Computed values

* CH3CHO adsorbed on Al/Cu-terminated η2-CuAl(001) (axes b < c < a): rev-vdW-DF2 shortest C–Al bond length between adsorbate and surface 2.08 Å, shortest O–Al bond length between adsorbate and surface 1.76 Å, d<sub>max</sub>(C-H) within the adsorbate 1.11 Å, internal C-C bond length of the adsorbate 1.52 Å, adsorbate C–O bond length 1.42 Å